Calculated properties

the N2 adsorption complex on clean Al(111) (molecular adsorbate, areal density 0.91 nm⁻²) was studied in r²SCAN+rVV10, where its minimum nonbonded N(ads)···Al(surf) distance equals 3.89 angstrom and its maximum change in N–N bond length upon adsorption equals 0.001 angstrom.